Computed values

## hafnon (HfSiO4), point defect Ir_{Hf}
HSE06 results
remark: this charge state isn't settled
distance from the Ir atom to its nearest neighbour, O (charge -3): 2.07 Å
displacement of the Ir atom from the lattice site (charge -3): 0.71 Å
distance from the Ir atom to its nearest neighbour, O (charge -5): 2.07 Å
displacement of the Ir atom from the lattice site (charge -5): 0.76 Å

## β-Si3N4(0001) with 6.0 NH2/nm² and 6.0 NH/nm², band of the N-H stretch of weakly hydrogen-bonded NH bonded to two Si (one mode per cell) at the reacting site after the step Ru(chd)(CO)3 → Ru(chd)(CO)2* + CO (chd = 1,3-cyclohexadiene), 1.5 nm² cell
rev-vdW-DF2 results
remark: the product may have lower forms
mean length of the stretching bonds: 1.027 Å

## amorphous oxide with a metal composition of In:Ga:Zn = 4:1:1, O atom (neighbours In at 2.05 Å (which has 5 O), In at 2.10 Å (6 O), In at 2.11 Å (5 O); 2.69 Å from the defect) at interstitial H (charge -1; as H on metal; nearest metals In at 1.8 Å, In at 2.1 Å, Zn at 3.0 Å, In at 3.1 Å and In at 3.4 Å)
LAK on r2SCAN geometries results
remark: such values missed their lab check; a learned potential made the glass; usually not the lowest form at this charge
quadrupole coupling C_Q of ¹⁷O: 4.72 MHz
field-gradient asymmetry η: 0.73

## amorphous SiOₓ with x = 1.75 (modelled as Si40O70), reaction Si-O + HBr → Si-Br + H-O of one molecule with one Si-O bond, at one 1.64 Å bond picked for a low product, with the attacked Si bonded to 4 O, and the leaving O to 2 Si at an angle of 128° to the bond
r2SCAN on r2SCAN+rVV10 geometries results
remark: the same calculation in r2SCAN+rVV10 missed its lab check on reaction energies; the glass is a bond-switching model
reaction energy (from the free gas and the empty glass, negative if favourable): -0.12 eV

## Si dangling bond (backed by two Si and one O) with added NH2 near the interface of SiO2 on Si0.75Ge0.25(001) strained to Si, 0.8 Å into the Si0.75Ge0.25 from interface 2
HSE06 results
remark: one site in one model; its depth differs with its charge
net spin moment (charge state 0): 0.00 μB

## Ru(Me-amd)2(CO)2 adsorbed on Ru(10-15) precovered with 1.8 Me-amd per nm², 1.69 nm² cell, Me-amd: N,N'-dimethylacetamidinate
rev-vdW-DF2 results
shortest bond from adsorbate Ru to surface Ru: 2.69 Å
shortest bond from adsorbate N to surface Ru: 2.06 Å
shortest bond from adsorbate C to surface Ru: 2.04 Å
shortest bond from adsorbate O to surface Ru: 2.11 Å
longest Ru-N bond length within the adsorbate: 2.39 Å
longest C-N bond length within the adsorbate: 1.46 Å

## subsurface interstitial C under the Si/Ti-terminated C54-TiSi2(131) surface, axes a < b < c, 1.4 C atoms/nm², most stable site up to 2.15 Å deep
rev-vdW-DF2 results
remark: a host atom moved far off its site
vibrational frequency of C in the fixed host (lowest of three modes): 270 cm⁻¹
vibrational frequency of C in the fixed host (middle of three modes): 370 cm⁻¹
vibrational frequency of C in the fixed host (highest of three modes): 586 cm⁻¹

## bare hexagonal La2O3(0001), band of the rock of CH3 bonded to N (the 2nd highest in wavenumber of 4 such; 2 modes per cell) at the reacting site after the step SiMe3(NMe2) → SiMe3* + NMe2*, 1.2 nm² cell
PBEsol results
remark: not checked against measurements; the product may have lower forms
infrared intensity (per cell, field normal to the surface): 3.2 km/mol

## *AlH(CH3)Cl → *AlH(CH3) + *Cl on Ni2Al3(10-11) (Al-terminated)
r2SCAN+rVV10//rev-vdW-DF2 results
remark: this method puts whole depositions too far uphill
reaction energy (each species adsorbed separately): -0.11 eV

## amorphous In2O3 (a-In2O3), In atom (bonded to 5 O; 2.83 Å from the defect) at interstitial H (charge +1; as a hydroxyl; nearest metals In at 2.4 Å, In at 2.7 Å, In at 2.7 Å, In at 2.8 Å and In at 2.8 Å)
r2SCAN results
remark: such values missed their lab check, which had only other elements; a learned potential made the glass
quadrupole coupling C_Q of ¹¹⁵In: 160 MHz
field-gradient asymmetry η: 0.49

## surface of amorphous HfO2, initially bare, where 7.5 O per nm² are each replaced by 2 F, recoil ejection of HfF from the surface, kick along the outward normal to the group HfF as a whole, which has 1 Hf-O and 5 Hf-F bonds to the surface and whose Hf lies 2.21 Å below the highest atom, 1.19 nm² cell at 0 K, one trajectory after a recoil of 15.19 eV, the departing fragment being the kicked atoms with any ligands that hung on them, less any that have broken away
r2SCAN molecular dynamics results
remark: may be off, as the trajectory didn't conserve energy well; a learned potential made the glass
greatest force pulling the departing fragment back: 6.61 eV/Å
rise of the departing fragment at the greatest force: 1.34 Å

## antipolar orthorhombic (Pbca) HfO2 with Li on 6.25% of the cation sites and compensating vacancies on 4.69% of the O sites, stress-free, one quasi-random Hf30Li2O61 cell
r2SCAN+rVV10 results
remark: not checked against measurements
shortest edge of the pseudocubic cell: 4.978 Å
middle edge of the pseudocubic cell: 5.086 Å
longest edge of the pseudocubic cell: 5.203 Å